## InP in F-43m, No. 216, vacancy on the In sublattice at the P core of the Lomer edge dislocation, Burgers vector 1/2⟨110⟩, line along ⟨110⟩, glide plane (001), core structure: 5/7 ring, one defect per 16.7 Å of line
DFT (r2SCAN) results
remark: this method missed its lab check in Si; includes the potential of a charged line, which depends on the cell; the crystal between the cell's cores is strongly sheared; a neighbour fills the vacancy at the core or in the bulk
Eb to the dislocation (q = +1, Eb > 0 attractive): 2.23 eV

## GaP in F-43m, No. 216, H interstitial at the P-core Lomer dislocation, Burgers vector 1/2⟨110⟩, line along ⟨110⟩, glide plane (001), core structure: 5/7 ring, one defect per 15.4 Å of line
DFT (r2SCAN) results
remark: this method missed its lab check in Si; may be much too strong, as the cell's other dislocations add to the shear; includes the potential of a charged line, which depends on the cell; the crystal between the cell's cores is strongly sheared
binding energy to the dislocation (positive = attractive) for a mid-gap Fermi level, charge state -1 at the core and +1 in the bulk: 1.30 eV
Eb to the dislocation (q = +1, Eb > 0 attractive): 0.47 eV
Eb to the dislocation (q = -1, Eb > 0 attractive): 1.51 eV